At the r2SCAN+D3(BJ) level, orthorhombic PHF2 (space group P2_12_12_1, #19) shows a theoretical smallest valence-to-conduction band gap at the same k-point of 3.433 eV.
At the GGA-PBEsol level, cubic Al4SbAs3 (space group P-43m, #215) shows a cell volume per atom of 24.4 Å^3/atom.
According to GGA-PBEsol, rhombohedral Li2CdZnP2 (space group R3m, #160) (+1% (0001) biaxial strain) has a unit-cell parameter a of 4.186 Å, a lattice constant c of 20.26 Å, a volumetric mass density of 4.110 g/cc, a ⟨d_NN⟩ of 2.491 Å, a minimum distance from P to its nearest neighbors of 2.431 Å and a longest P bond length in the first coordination shell of 2.671 Å.
At the rev-vdW-DF2 level, hexagonal MoSeTe (space group P6_3mc, #186) (+1% (0001) biaxial strain) shows a unit-cell parameter a of 3.459 Å, a lattice constant c of 13.47 Å, a volumetric mass density of 7.198 g/cc, a ⟨d_NN⟩ of 2.619 Å, a minimum distance from Se to its nearest neighbors of 2.561 Å and a longest Se bond length in the first coordination shell of 2.561 Å.
According to r²SCAN, Cs2ZrPAs (space group Immm) has a DOS within ~0.2 eV of E_F of 1.130 states/eV per atom.
At the r2SCAN+rVV10 level, trigonal Sr2GeCrO6 (space group P-3m1, #164) shows a DOS within ~0.2 eV of E_F of 0.426 states/eV per atom, a spin polarization around the Fermi energy of 100 % and a maximum local spin moment of 1.708 μB.
According to PET-OMat-S (machine-learned potential), monoclinic Co4TiZrSi4 (space group C2/m, #12) has a softest optical mode frequency at q = 0 (negative if unstable) of 106.6 1/cm.
At the GGA-PBE level, PbSi4C4Sn (space group P3m1) shows a volumetric mass density of 5.337 g/cc, a ⟨d_NN⟩ of 2.005 Å, a unit-cell parameter a of 3.209 Å, a lattice constant c of 16.96 Å and a ⟨d_NN⟩ (Pb site, 4-fold coordination) of 3.112 Å.
At the LDA level, orthorhombic MoAg (space group Cmmm, #65) (uniaxial [001] strain of +1%) shows a DOS within ~0.2 eV of E_F of 0.728 states/eV per atom, a strain energy of 0.229 meV atom⁻¹ and a stress along the uniaxial loading direction (positive for tension) of 1.242 GPa.
At the GGA-PBE level, α-quartz silica (+2.4% (0001) biaxial strain) shows a strain energy of 2.928 meV atom⁻¹ and an average in-plane normal stress (+ tensile, − compressive) of 1.673 GPa.
According to LDA, FeB-type YNi has a DOS within ~0.2 eV of E_F of 0.754 states/eV per atom.
At the GGA-PBEsol level, CdZnO2 (space group Cm) (-1% biaxial strain in the (001) plane) shows a strain energy of 0.708 meV atom⁻¹ and an average in-plane normal stress (+ tensile, − compressive) of -0.760 GPa.